First-principles data

We ran ωB97M-V//ωB97X-D3(BJ) on the reactant complex of the gas-phase ligand exchange Mo((CH3)3CN)2(N(CH3)2)2 + SiH2Cl2 → Mo((CH3)3CN)2(N(CH3)2)Cl + SiH2ClN(CH3)2 (spin multiplicity 1) (remark: not checked against measurements) and found that its enthalpy at 298 K relative to the separated reactants is -36.6 kJ/mol.
We ran PW6B95-D3(BJ)//ωB97X-D3(BJ) on the reactant complex of the gas-phase ligand exchange SiH3N(CH3)2 + Ga(CH3)3 → SiH2(CH3)(N(CH3)2) + GaH(CH3)2 (spin multiplicity 1) (remark: not checked against measurements) and found that its enthalpy at 298 K relative to the separated reactants is -61.8 kJ/mol.
We ran PW6B95-D3(BJ)//ωB97X-D3(BJ) on the reactant complex of the gas-phase abstraction Ni(tmeda)Cl2 + F → Ni(CH3N(CH2)CH2CH2N(CH3)CH3)Cl2 + HF (doublet; tmeda: tetramethylethylenediamine) (remark: not checked against measurements; spin-contaminated) and found that its enthalpy at 298 K relative to the separated reactants is -199.1 kJ/mol.
We ran PBE0-D3(BJ)//ωB97X-D3(BJ) on the reactant adduct in the vapor-phase protolysis step BBr<sub>3</sub> + (CH<sub>3</sub>)<sub>3</sub>CNH<sub>2</sub> → BBr<sub>2</sub>NHC(CH<sub>3</sub>)<sub>3</sub> + HBr (spin multiplicity 1) (remark: not checked against measurements) and found that its enthalpy at 298 K relative to the separated reactants is -125.1 kJ/mol.
We ran PBE0-D3(BJ)//ωB97X-D3(BJ) on the reactant complex (RC) of Ir(Me-amd)(CO)<sub>2</sub> + HI → IrH(Me-amd)I(CO)<sub>2</sub>, a gas-phase oxidative addition (singlet; Me-amd: N,N'-dimethylacetamidinate) (remark: not checked against measurements) and found that its enthalpy at 298 K relative to the separated reactants is -54.4 kJ/mol.
We ran r2SCAN-D4//ωB97X-D3(BJ) on the reactant complex of the gas-phase abstraction Ti(CH3)2Cp2 + OH → Ti(CH2)(CH3)Cp2 + H2O (S = 1/2) (remark: not checked against measurements) and found that its enthalpy at 298 K relative to the separated reactants is -12.2 kJ/mol.
When the product complex of the gas-phase ligand exchange ZnCl2 + Al(N(CH3)2)3 → Zn(N(CH3)2)Cl + Al(N(CH3)2)2Cl (spin multiplicity 1) is calculated with r2SCAN-D4//ωB97X-D3(BJ) (remark: not checked against measurements), the enthalpy at 298 K relative to the separated reactants is -197.1 kJ/mol.
When an intermediate of the gas-phase ligand exchange Sc(Me-amd)Cp2 + SiH3N(CH3)2 → Sc(N(CH3)2)Cp2 + SiH3N(C(CH3)(NCH3))(CH3) (singlet, with both the old and the new bonds; Me-amd: N,N'-dimethylacetamidinate) is calculated with r2SCAN-D4//ωB97X-D3(BJ) (remark: not checked against measurements), the enthalpy at 298 K relative to the separated reactants is 30.3 kJ/mol.
We ran r2SCAN-D4//ωB97X-D3(BJ) on the reactant complex of the gas-phase abstraction TaH3Cp2 + NH2 → TaH2Cp2 + NH3 (S = 1/2) (remark: not checked against measurements; strong spin-orbit coupling is left out) and found that its enthalpy at 298 K relative to the separated reactants is -13.9 kJ/mol.
We ran ωB97M-V//ωB97X-D3(BJ) on the exit-channel complex of the gas-phase HfI<sub>4</sub> + SiH<sub>2</sub>Cl<sub>2</sub> → Hf(SiHCl<sub>2</sub>)I<sub>3</sub> + HI silylation (spin multiplicity 1) (remark: not checked against measurements) and found that its enthalpy at 298 K relative to the separated reactants is 146.7 kJ/mol.
We ran PW6B95-D3(BJ)//ωB97X-D3(BJ) on the reactant complex of the gas-phase abstraction MoHCp(CO)3 + CH3 → MoCp(CO)3 + CH4 (S = 1/2) (remark: not checked against measurements) and found that its enthalpy at 298 K relative to the separated reactants is -4.7 kJ/mol.
When the reactant complex of the gas-phase protolysis Ti(N(CH3)2)4 + CH3CH(CH3)OH → Ti(CH3CH(CH3)O)(N(CH3)2)3 + HN(CH3)2 (singlet) is calculated with r2SCAN-D4//ωB97X-D3(BJ) (remark: not checked against measurements), the enthalpy at 298 K relative to the separated reactants is -29.9 kJ/mol.
We ran PW6B95-D3(BJ)//ωB97X-D3(BJ) on the reactant complex of the gas-phase protolysis Hf(CH3O)2Cl2 + CH3OH → Hf(CH3O)3Cl + HCl (singlet) (remark: not checked against measurements) and found that its enthalpy at 298 K relative to the separated reactants is -64.8 kJ/mol.
When the reactant adduct in the vapor-phase protolysis step In(CH<sub>3</sub>O)<sub>2</sub>(CH<sub>3</sub>) + CH<sub>3</sub>OH → In(CH<sub>3</sub>O)<sub>3</sub> + CH<sub>4</sub> (spin multiplicity 1) is calculated with PBE0-D3(BJ)//ωB97X-D3(BJ) (remark: not checked against measurements), the enthalpy at 298 K relative to the separated reactants is -68.8 kJ/mol.
When the reactant complex of the gas-phase abstraction Ir(Me-amd)(CO)2 + OH → Ir(CH3NC(CH3)NCH2)(CO)2 + H2O (doublet; Me-amd: N,N'-dimethylacetamidinate) is calculated with PW6B95-D3(BJ)//ωB97X-D3(BJ) (remark: not checked against measurements), the enthalpy at 298 K relative to the separated reactants is -114.4 kJ/mol.
We ran ωB97M-V//ωB97X-D3(BJ) on the reactant adduct in the vapor-phase protolysis step SiH<sub>2</sub>FN(CH<sub>3</sub>)<sub>2</sub> + HF → SiHF<sub>2</sub>N(CH<sub>3</sub>)<sub>2</sub> + H<sub>2</sub> (spin multiplicity 1) (remark: not checked against measurements) and found that its enthalpy at 298 K relative to the separated reactants is -30.3 kJ/mol.